Computed values

Compound & Symmetry & Functional & Electron effective mass [m_e] \\
\hline
InGa$_3$AlP$_3$As$_2$ & C222, #21 & r2SCAN+D3(BJ) & 0.12 \\